PBEsol on r²SCAN geometries gives an Mo atom occupying an Ni site in amorphous Ni₅₀Ta₅₀ (mean over sites) (remark: the same calculation in r2SCAN missed its lab check; a learned potential made the glass; only 1 site gave a value; sites were chosen for an easy hop of the host's atom) an activation energy of the vacancy hop relative to Ni's own (barrier difference less binding) of -0.06 eV.

DFT-r2SCAN predicts that Al on Ni's site in amorphous Ni50Zr50 (mean over sites) (remark: this method missed its lab check; a learned potential made the glass; some hops differ from the host atom's; only 2 sites gave a value; sites were chosen for an easy hop of the host's atom) has an activation energy of the vacancy hop relative to Ni's own (barrier difference less binding) of -0.20 eV.

DFT-r2SCAN gives an Ru atom occupying an Ni site in amorphous Ni₅₀Ta₅₀ (mean over sites) (remark: this method missed its lab check; a learned potential made the glass; only 2 sites gave a value; sites were chosen for an easy hop of the host's atom) an activation energy of the vacancy hop relative to Ni's own (barrier difference less binding) of -0.39 eV.

DFT-r2SCAN gives an Ru atom occupying an Ni site in amorphous Ni₅₀Zr₅₀ (mean over sites) (remark: this method missed its lab check; a learned potential made the glass; only 1 site gave a value; sites were chosen for an easy hop of the host's atom) an activation energy of the vacancy hop relative to Ni's own (barrier difference less binding) of 0.09 eV.

PBEsol on r²SCAN geometries gives an Ir atom occupying an Ni site in amorphous Ni₅₀Zr₅₀ (mean over sites) (remark: the same calculation in r2SCAN missed its lab check; a learned potential made the glass; only 2 sites gave a value; sites were chosen for an easy hop of the host's atom) an activation energy of the vacancy hop relative to Ni's own (barrier difference less binding) of -0.07 eV.

RPBE on r²SCAN geometries gives an Al atom occupying an Ni site in amorphous Ni₅₅W₄₅ (mean over sites) (remark: the same calculation in r2SCAN missed its lab check; a learned potential made the glass; only 1 site gave a value; sites were chosen for an easy hop of the host's atom) an activation energy of the vacancy hop relative to Ni's own (barrier difference less binding) of -0.36 eV.

DFT-r2SCAN predicts that an Rh atom occupying an Ni site in amorphous Ni₅₀Ta₅₀ (mean over sites) (remark: this method missed its lab check; a learned potential made the glass; only 2 sites gave a value; sites were chosen for an easy hop of the host's atom) has an activation energy of the vacancy hop relative to Ni's own (barrier difference less binding) of -0.25 eV.

PBEsol on r²SCAN geometries gives an Ru atom occupying an Ni site in amorphous Ni₅₅W₄₅ (mean over sites) (remark: the same calculation in r2SCAN missed its lab check; a learned potential made the glass; only 2 sites gave a value; sites were chosen for an easy hop of the host's atom) an activation energy of the vacancy hop relative to Ni's own (barrier difference less binding) of 0.00 eV.

PBEsol on r²SCAN geometries predicts that an Cu atom occupying an Ni site in amorphous Ni₅₀Ta₅₀ (mean over sites) (remark: the same calculation in r2SCAN missed its lab check; a learned potential made the glass; only 2 sites gave a value; sites were chosen for an easy hop of the host's atom) has an activation energy of the vacancy hop relative to Ni's own (barrier difference less binding) of 0.03 eV.

RPBE on r²SCAN geometries predicts that an Ir atom occupying an Ni site in amorphous Ni₆₀Nb₄₀ (mean over sites) (remark: the same calculation in r2SCAN missed its lab check; a learned potential made the glass; only 2 sites gave a value; sites were chosen for an easy hop of the host's atom) has an activation energy of the vacancy hop relative to Ni's own (barrier difference less binding) of -0.01 eV.